## Au9MgK2 (Pmmm), (110) facet
RPBE results
RPBE E_ads(O2, molecular): -1.14 eV